DFT results

La4Ir (I41/amd), (101) surface / r2SCAN / surface energy: 0.66 J/m2
orthorhombic perovskite YScO$_{3}$(112) slab / r2SCAN / surface energy: 1.35 J/m2
CuNbO3 (C2/m), (010) surface / PBEsol / surface energy: 0.73 J/m2
Y$_{3}$Cu$_{2}$Al$_{7}$(11$\bar{2}$6) slab (R$\bar{3}$m) / r2SCAN / surface energy: 1.44 J/m2
LiNdO$_{2}$(110) slab (P2$_{1}$/c) / r2SCAN / surface energy: 0.99 J/m2
Nb$_{2}$Cr$_{2}$C$_{3}$(10$\bar{1}$7) slab (R$\bar{3}$m) / r2SCAN+rVV10 / surface energy: 1.99 J/m2
Gd3WO6(BO3) (P63), (11-21) surface / r2SCAN / surface energy: 1.07 J/m2
Ta$_{2}$Cu(105) slab (I4/mmm) / r2SCAN / surface energy: 2.48 J/m2
ScNiC$_{2}$(110) slab (P4/nmm), nonmagnetic calculation / r2SCAN / surface energy: 1.39 J/m2
Bi$_{16}$O$_{16}$(SO$_{3}$)$_{7}$(SeO$_{3}$) (P1), (001) surface / r2SCAN / surface energy: 0.45 J/m2
tetragonal BaWO$_{4}$(114) slab / r2SCAN+rVV10 / surface energy: 0.69 J/m2
Ba$_{8}$Sr$_{7}$Bi$_{8}$MgIn$_{8}$O$_{48}$(10$\bar{1}$) slab (P1) / r2SCAN / surface energy: 1.05 J/m2
Ru$_{5}$Si$_{3}$(201) slab (Pbam) / PBEsol / surface energy: 2.37 J/m2
YCoSi$_{2}$(151) slab (Cmcm), nonmagnetic calculation / r2SCAN / surface energy: 1.70 J/m2
Ba$_{3}$Te$_{4}$O$_{11}$(110) slab (P$\bar{1}$) / r2SCAN+rVV10 / surface energy: 0.55 J/m2
TaNi$_{7}$(10$\bar{1}$0) slab (P$\bar{6}$m2) / r2SCAN / surface energy: 2.33 J/m2